rev-vdW-DF2 run on trigonal S4 Ta2 Te2 W1 (P3m1) finished: formation energy per atom = -0.8 eV atom⁻¹
r2SCAN+rVV10 run on monoclinic Cl1 Hg1 I1 (P2_1/m) finished: formation energy per atom = -0.7 eV atom⁻¹